formula & space group & method & result \\
\hline
Ba$_5$C$_2$F$_2$ & Cm & DFT-r2SCAN & density 3.96 g/cm³; cohesive energy 4.40 eV/atom; states at Fermi level 0.44 per eV per atom \\
MoNi$_4$P & Pmma & DFT-r2SCAN & volume 11.3 Å³ per atom \\
HfFe4Ge2 & P42/mnm & DFT-r2SCAN & density 9.30 g/cm³; energy above competing phases 97 meV/atom; cohesive energy 4.87 eV/atom; states at Fermi level 0.62 per eV per atom \\
AlBCoCrSe$_6$ & P1 & r2SCAN+rVV10 & formation energy -0.53 eV per atom \\
CrCu$_2$S$_8$V$_3$ (01$\bar{1}$2) & R$\bar{3}$m & r2SCAN+rVV10 & surface energy 0.77 J/m² \\
AlFeGaO$_6$Rh & P3m1 & r2SCAN+U & formation energy -2.02 eV per atom \\
Hg$_2$La (10$\bar{1}$2) & P6$_3$/mmc & DFT-r2SCAN & surface energy 0.80 J/m² \\
CSSc$_2$ & R$\bar{3}$m & DFT-r2SCAN & volume 15.2 Å³ per atom \\